crystal  case  theory  remark  result
five-coordinate site of ScF₃(100)  top Sc atom (originally bonded to 5 F) carrying 2 OH (the surface has 2 F fewer), 1.62 nm² cell  r²SCAN+rVV10  includes a rearrangement of the surface  Bader charge on Sc 2.25 e; combined Bader charge of the ligands -1.33 e; Sc atom outward displacement 0.02 Å; shortest bond length between the Sc atom and the surface 2.01 Å; number of surface bonds retained by the Sc atom 4
gallium monophosphide (GaP)  point defect Sc_Ga  r2SCAN meta-GGA  -  Bader charge of the Sc atom in charge state 0 1.71 e